DFT results

formula; symmetry; case; method; remark; result
beryllium cobalt germanide BeCo2Ge; Fm-3m; -; DFT-PBEsol; -; formation energy from the elements -0.4 eV atom⁻¹
Ti-Ta-Al compound TiTaAl6; C2/m; -; PET-OMat-S (machine-learned potential); -; formation energy from the elements -0.4 eV atom⁻¹
Ag3IBr2; P-3m1; -; DFT-r2SCAN; -; "lowest zone-centre optic mode frequency (negative when imaginary) 32.31 1/cm; mean high-frequency relative permittivity 5.688"
tantalum tungsten selenide TaWSe4; P-6m2; +0.5% biaxial strain in the (0001) plane; DFT-r2SCAN; -; electronic density of states near the Fermi level (within about 0.2 eV) 0.395 states/eV per atom
scandium niobium oxide ScNbO4; Pmc2_1; -; DFT-PBE; -; formation energy from the elements -3.0 eV atom⁻¹
Ti4HgPbC2; P-6m2; -; DFT-PBEsol; -; cell volume per atom 15 Å³/atom
Ca2CrReO6; Fm-3m; -; DFT-PBE; doubtful; "mass density 5.918 g/cc; average nearest-neighbor distance ⟨dNN⟩ 2.093 Å; unit cell dimension a 7.747 Å; average nearest-neighbor distance at the 12-coordinate Ca site 2.739 Å"
lead tin sulfide PbSnS2; R-3m; -; DFT-PBEsol; -; cell volume per atom 25 Å³/atom